DFT results

Calculations on Co on Al's site in wurtzite AlN (P63mc) (charge -1, spin 3/2, about C3v symmetry, nucleus: N with 3 Al at 1.84 to 1.86 Å and 1 Co at 2.02 Å, 2.02 Å from the atom with the most spin, mean of 3 alike) with r2SCAN on HSE06 geometries yield a quadrupole coupling eQVzz/h of ¹⁴N of 0.36 MHz and a net spin on the atom (in its Voronoi cell) of 0.082 electrons.

Calculations on Si on B's site next to a vacancy of N in BN (F-43m) (charge +1, spin 1/2, about Cs symmetry, nucleus: N with 4 B at 1.55 to 1.57 Å, 1.55 Å from the atom with the most spin, mean of 2 alike) with r2SCAN on HSE06 geometries yield a quadrupole coupling eQVzz/h of ¹⁴N of 0.41 MHz and a net spin on the atom (in its Voronoi cell) of 0.021 electrons.

Calculations on the complex formed by a nitrogen-on-oxygen substitution and a calcium-on-aluminum substitution in corundum (Al2O3) (charge +1, spin 1/2, about C1 symmetry, nucleus: N with 1 O at 1.42 Å, 2 Al at 1.88 to 1.90 Å and 1 Ca at 2.40 Å, part of the defect and with the most spin) with r2SCAN on HSE06 geometries (remark: this charge is never the stable one) yield a quadrupole coupling eQVzz/h of ¹⁴N of -6.72 MHz and a net spin on the atom (in its Voronoi cell) of 0.577 electrons.

With HSE06, we obtain for As on N's site next to interstitial H in wurtzite GaN (P63mc) (charge 0, spin 1/2, about Cs symmetry, nucleus: N with 4 Ga at 1.90 to 1.96 Å, 1.96 Å from the atom with the most spin, mean of 2 alike) (remark: this charge is never the stable one; the sign means little, as η is near 1) a quadrupole coupling eQVzz/h of ¹⁴N of 0.87 MHz and a field-gradient asymmetry η of 0.95.